Computed values

[AM05] Li2MgCdBi2 (#115), silver on the magnesium site, substituted fraction x = 1/4 (remark: doubtful): net magnetic moment of the simulation cell (spin only) = 0.001 Bohr magnetons, maximum local spin moment = 0.000 Bohr magnetons
[PBEsol] Ca2AgBiSe4 (P2/m), neutral Bi vacancy, 32-atom cell (remark: doubtful: the moment doesn't fit the electron count, so bands are partly filled on this k-mesh): net magnetic moment of the simulation cell (spin only) = 1.167 Bohr magnetons, maximum local spin moment = 0.080 Bohr magnetons